Crystal & Space group & System & Functional & Remark & Highest zone-center phonon frequency [cm⁻¹] \\
\hline
rhombohedral PbSe2Sn & R-3m & biaxially strained by -1.2% in the (10-10) plane & PBEsol & without LO-TO splitting & 144 \\